At the PBE+U level, Ca2MoCrO6 (No. 123) shows a unit cell dimension a of 3.960 Å and a c lattice constant of 7.721 Å.

According to PBEsol, TaMoCo6 (No. 123) (P = 5 GPa) has a unit cell dimension a of 5.024 Å, a c lattice constant of 3.549 Å, a ρ of 11.69 g/cm³, a nearest-neighbor distance averaged over all atoms of 2.483 Å, a shortest Mo–neighbor distance in the first coordination shell of 2.485 Å and a longest center-to-vertex distance in the Mo coordination polyhedron of 2.512 Å.